Computed values

With r²SCAN+U, we obtain for Ca3MgFe2(CO3)6 (space group P-1) (at 300 K) a lattice thermal conductivity (a) of 4.2 W/(m K), a lattice thermal conductivity (b) of 4.1 W/(m K) and a lattice thermal conductivity (c) of 3.4 W/(m K).

Calculations on the lithium gold fluoride LiAuF₄ (space group No. 15) with r2SCAN yield a highest phonon frequency of 642 cm-1, a highest longitudinal phonon frequency at gamma of 642 cm-1, a mean phonon frequency of 293 cm-1, a Debye temperature of the mean phonon frequency of 562 K, a widest phonon gap of 90 cm-1 and a zero point energy of 54.5 meV/atom.

With r2SCAN, we obtain for the gallium tantalum oxide GaTaO₄ (space group No. 12) an electronic permittivity of 3.95, an ionic permittivity of 9.26, a refractive index of 1.99, a birefringence of 0.084, a reflectance below the gap of 0.109 and an electronic polarisability of 8.82 Å³ per formula unit.

With r2SCAN, we obtain for RuAsP (space group Pmn21) a powder d of 45.8 pm/V, a largest d with pump and harmonic polarised alike of 68.9 pm/V and a Miller ratio of 0.008 pm/V.

With r²SCAN and r²SCAN+rVV10, we obtain for CdZn4Te4S (space group Imm2) a largest Pockels coefficient of 4.10 pm/V, a largest n3r of 83.2 pm/V and a largest n3r over the permittivity along the field of 8.12 pm/V.

With r²SCAN with spin–orbit coupling, we obtain for electrons in Sr4CaTe5 (space group I4/mmm) a Seebeck coefficient at 300 K (doping 1e+18 per cm³) of -484 μV/K, a Seebeck coefficient at 300 K (doping 1e+19 per cm³) of -289 μV/K, a Seebeck coefficient at 300 K (doping 1e+20 per cm³) of -111 μV/K and a Seebeck coefficient at 300 K (doping 1e+21 per cm³) of -28 μV/K.

Calculations on p-type conduction in AgScCr₂O₈·2H₂O (space group No. 2) with HSE06 with spin–orbit coupling (remark: The holes are so heavy that they may hop rather than move in bands, which the calculation assumes) yield a Seebeck coefficient at 600 K (doping 1e+18 per cm³) of 766 μV/K, a Seebeck coefficient at 600 K (doping 1e+19 per cm³) of 568 μV/K, a Seebeck coefficient at 600 K (doping 1e+20 per cm³) of 369 μV/K and a Seebeck coefficient at 600 K (doping 1e+21 per cm³) of 167 μV/K.

Calculations on p-type conduction in yttrium selenide Y₂Se₃ (space group No. 12) with r²SCAN with spin–orbit coupling yield a Seebeck coefficient at 600 K (doping 1e+18 per cm³) of 578 μV/K, a Seebeck coefficient at 600 K (doping 1e+19 per cm³) of 381 μV/K, a Seebeck coefficient at 600 K (doping 1e+20 per cm³) of 198 μV/K and a Seebeck coefficient at 600 K (doping 1e+21 per cm³) of 71 μV/K.

Calculations on free carriers (electrons) in weinschenkite (YPO₄·2H₂O) with r²SCAN with spin–orbit coupling yield a Seebeck coefficient at 600 K (doping 1e+18 per cm³) of -518 μV/K, a Seebeck coefficient at 600 K (doping 1e+19 per cm³) of -322 μV/K, a Seebeck coefficient at 600 K (doping 1e+20 per cm³) of -147 μV/K and a Seebeck coefficient at 600 K (doping 1e+21 per cm³) of -60 μV/K.

With r2SCAN, we obtain for CaZn₂(PO₄)₂ (space group No. 2) a mean on site force constant (Ca) of 111 N/m, a mean on site force constant (Zn) of 185 N/m, a mean on site force constant (P) of 1016 N/m and a mean on site force constant (O) of 345 N/m.

With r2SCAN, we obtain for Cs2PtC2 (space group P-3m1) (at 300 K) a median free path (heat carriers) of 18 nm, a median speed (heat carriers) of 5.8 km/s and a median lifetime (heat carriers) of 3.3 ps.

With r2SCAN, we obtain for wadeite-type Rb₂TiSi₃O₉ a mean phonon frequency (Rb) of 83 cm-1, a mean phonon frequency (Ti) of 323 cm-1, a mean phonon frequency (Si) of 591 cm-1 and a mean phonon frequency (O) of 494 cm-1.